According to r2SCAN+rVV10, a 2D sheet of SnGeSeTe (space group Pm) (1L nanosheet) (remark: doubtful) has a conduction band minimum below the vacuum level of 3.37 eV. According to N12-SX, a 2D sheet of TeP<sub>2</sub>O<sub>6</sub>F<sub>2</sub> (space group P-3) (2-layer) has a conduction band minimum below the vacuum level of 2.73 eV.